mBEEF run on ZrSc₂MgO [P4/mmm] finished: average volume per atom = 18.1 Å³ per atom
PBEsol run on BaZrPI [R3m] (remark: doubtful: the average over energy may be far from the value at the Fermi level itself, and can even change the other way) finished: mean density of states in a window of roughly ±0.2 eV centred on EF = 0.445 states/eV per atom
rVV10 run on C₁₈H₁₂N₄ [P-1], +3% biaxial strain in the (001) plane (remark: doubtful) finished: orientationally averaged effective hole mass (harmonic average) = 0.898 mₑ
TM run on PbCdTl₂S₄ [I-42m] (remark: doubtful: the gap is so narrow that the bands may be inverted) finished: me* = 0.42 mₑ